Simulation summary

| Formula | Case | Functional | Remark | Result |
|---|---|---|---|---|
| pristine Ru(0001) | reaction Ru(dmbd)(CO)3 → Ru(dmbd)(CO)3* (between the inhibitors; Ru(dmbd)(CO)3 = tricarbonyl(2,3-dimethylbutadiene)ruthenium) at a full inhibitor layer of (dimethylamino)trimethylsilane (bound by SiMe3(NMe2) → SiC5H14N* + ½ H2; 1.9 per nm²), 1.57 nm² surface unit cell | rev-vdW-DF2//r²SCAN+rVV10 | not checked against measurements; the inhibitors move aside, over an unknown barrier; the top may be a constrained point on the way into the layer | TS energy relative to separated reactants 0.98 eV; activation energy Ea referenced to the adsorbed state 1.43 eV |
| reaction hfac* → CF2C(O)CHC(CF3)O* + F* on Al-terminated θ-CuAl2(001) | hfac: hexafluoroacetylacetonate | optB88-vdW//rev-vdW-DF2 | not checked against measurements; the surface itself rearranges | ΔEr (each adsorbed species calculated separately) -1.80 eV |
| α-cristobalite SiO₂(101) surface with 4.9 single silanols/nm² | etch step (*O)3Si(SH) + HF(g) → (*O)3SiF + H2S(g) (HF replacing SH), 1.63 nm² supercell | r²SCAN+rVV10 | charges from the smooth valence density | AIM atomic charge of the reacting Si at the TS geometry 3.15 e; AIM atomic charge of the reacting S at the TS geometry -0.40 e; AIM atomic charge of the reacting F at the TS geometry -0.79 e; AIM atomic charge of the reacting H at the TS geometry 0.41 e |
| gas-phase reaction GaF3(NCMe) → GaF3 + MeCN | NCMe: acetonitrile | a collision-limit estimate on r²SCAN-D4//PBE0-D3(BJ) | not checked against measurements | maximum possible log10 k∞ at 200 °C, k∞ in s⁻¹ 4.3; maximum possible log10 k∞ at 300 °C, k∞ in s⁻¹ 6.5; maximum possible log10 k∞ at 400 °C, k∞ in s⁻¹ 8.1 |